DFT results

CsZnI$_{3}$ in No. 36
functional: r2SCAN+rVV10
electron effective mass along a: 0.25 m_e
electron m* (∥ b): 0.42 m_e
electron effective mass m$_{e}$* along the c direction: 1.2 m_e

AcSnRuO$_{6}$ in No. 163, tin-119 Mössbauer spectra
functional: r²SCAN
δ(Sn) relative to CaSnO$_{3}$ or SnO$_{2}$: 0.26 mm/s
QS(Sn): -0.34 mm/s
main component V$_{zz}$ of the EFG tensor at Sn: 4.05 ×10²¹ V/m²
EFG asymmetry (Sn): 0.06